Co4IrZr (No. 216) by r²SCAN -> atomic volume 12.9 Å^3/atom
Kr (P63/mmc) by LDA -> atomic volume 37.8 Å^3/atom